First-principles data

Crystal & Symmetry & Case & Functional & Remark & Result \\
\hline
AlB2-type YSi2 & - & - & BEEF-vdW & - & DOS within ~0.4 eV of EF 0.536 states/eV per atom \\
Pt8Sn & I4/mmm & - & PET-MAD-S 1.6 (machine-learned potential) & - & volume per atom 15.8 A^3/atom \\
(100) tetragonal MgCd4S5 surface & I-4m2, no. 119 & 8.2 Å film & HSE06 & - & E_vac − E_CBM 3.80 eV \\
Bi2SSe2 & Pnma & (100) surface, 11.5 Å film & HSE06 & - & mean nearest-neighbour (NN) spacing 2.689 Å; z_max − z_min of the slab's atomic positions 11.38 Å; shortest interatomic distance 2.635 Å \\
rhombohedral Mg2Cd3SeTe4 & R3m, no. 160 & - & PBEsol & - & effective mass of electrons 0.09 m₀ \\
Ru3PtNi2 & Pmma & (100) surface, 3.7 Å film & PET-OMat-S (machine-learned potential) & - & surface energy σ 2.28 J/m2 \\
tetragonal MgV2Ir3 & P4/mmm, no. 123 & - & PBEsol & without LO-TO splitting & top zone-centre optical mode 308 cm-1 \\
SrCa2YPd & P4/mmm & - & HSEsol & - & DOS within ~0.4 eV of EF 0.731 states/eV per atom \\